Computed values

- Ba2RuO2Se2 (No. 12), (010) facet, 6.0 Å thick film: HSE12s largest single-site spin moment (m_max) 1.503 μ_B
- Ag2MoBr6 (No. 148), two-dimensional structure, number of layers: 1: HSE06 hybrid DFT largest single-site spin moment (m_max) 1.734 μ_B
- Zn2Cr3O8 (C2/m), (100) surface, 9.5 Å film: HSE06 hybrid DFT largest single-site spin moment (m_max) 1.827 μ_B
- beta-FeB4O7: GAM largest single-site spin moment (m_max) 3.623 μ_B